Calculated properties

At the r2SCAN with half a core hole level, an O atom (neighbours Ga at 1.83 Å (which has 4 O), Ga at 1.86 Å (4 O), In at 2.15 Å (6 O)) in amorphous In-Ga oxide (In:Ga = 1:5) (defect-free, quenched sample 6, 1 eV broadening, energy scale calibrated to ZnO's measured peak) (remark: such values missed their lab check; a learned potential made the glass) shows an O K-edge absorption onset at a cross section of 0.25 Mb of 532.79 eV, a center of gravity of the O K-edge absorption from 528 to 548 eV of 539.20 eV, an O K-edge XANES peak energy (peak 1 of 3) of 535.0 eV, a hν at the 2nd of 3 O K-edge absorption maxima of 538.5 eV and an O K-edge absorption peak energy (3rd of 3 peaks) of 540.5 eV.

According to LAK with a full core hole on r2SCAN geometries, an O atom (neighbours In at 2.09 Å (which has 5 O), In at 2.14 Å (6 O), In at 2.18 Å (6 O), In at 2.31 Å (6 O)) in a-In–Ga–Zn–O with cation ratio In:Ga:Zn = 3:1:1 (sample 7, generated by quenching, no defect introduced, smeared by 1 eV, energy axis anchored to the peak position measured for ZnO) (remark: such values missed their lab check; a learned potential made the glass) has an O K-edge absorption onset at a cross section of 0.25 Mb of 531.84 eV, a center of gravity of the O K-edge absorption from 528 to 548 eV of 538.14 eV, an O K-edge XANES peak energy (peak 1 of 2) of 534.1 eV and a hν at the 2nd of 2 O K-edge absorption maxima of 538.8 eV.